* (100)-oriented Ag₂S₃ surface in Fdd2, 12.0 Å film: LDA ionization potential 5.64 eV
* (100)-oriented BZrN₂Cl surface in I4̄m2, 5.9 Å film: LDA ionization potential 6.43 eV
* (010)-oriented Nb₂CaO₆ surface in C2/m, 3.8 Å film: r2SCAN+D3(BJ)-ATM ionization potential 7.47 eV
* (100)-oriented Ag₂NaAsO₄ surface in I4̄2m, 7.4 Å film: LDA ionization potential 5.99 eV
* (110)-oriented ordered Rb₀.₅K₀.₅Br₀.₅I₀.₅ surface in P4/mmm, 10.4 Å film: HSE06+D3(BJ) ionization potential 6.48 eV
* (112̄0)-oriented ordered Ga₀.₈Al₀.₂P₀.₂Sb₀.₈ surface in R3m, 4.2 Å film: LDA ionization potential 5.20 eV
* (100)-oriented Ba₂HgAsBi surface in Cmc2₁, 4.8 Å film: HSE06 ionization potential 2.74 eV
* (110)-oriented V₂Mg₂O₇ surface in C2/m, 10.1 Å film: MS1 ionization potential 7.68 eV
* (010)-oriented NbGaO₄ surface in Pnc2, 7.0 Å film: HSE06 ionization potential 10.06 eV
* (112̄0)-oriented Mg₅CaAs₄ surface in P3̄m1, 6.4 Å film: HSE06 ionization potential 4.90 eV
* (010)-oriented SnPbS₂ surface in C2/m, 4.1 Å film: HISS+SOC ionization potential 5.45 eV
* Cu2SiSe3 in Cc, (010) surface, 11.6 Å film: HSE06 ionization potential 5.86 eV